Calculated properties

crystal	system	theory	remark	log10(sr) at 300 °C, with sr the reactive sticking coefficient without blocking by the layer
the reaction MoCl5* → MoCl4* + Cl* on Mo(110) precovered with 5.3 H per nm²	1.12 nm² cell	harmonic transition-state theory on RPBE//rev-vdW-DF2	may be too fast, as any rise to the separated fragments isn't counted; further bonds break past the saddle	0.0